Y3Co2Sn3 (C2/m) was studied in OFR2 (remark: doubtful: it includes the strain energy of another functional's geometry), where its E_form equals -0.52 eV/atom. Within PET-OMat-S (machine-learned potential), SnNi2SeS2 (C2/m) is found to have an E_form of -0.35 eV/atom. Zn₂Pb₂SbPAs₂ (P1, triclinic) was studied in PET-OMAD-S (machine-learned potential), where its E_form equals 0.07 eV/atom. barium palladium silicide (BaPdSi) (P2₁3, cubic) was studied in PET-OMat-S (machine-learned potential), where its E_form equals -0.68 eV/atom.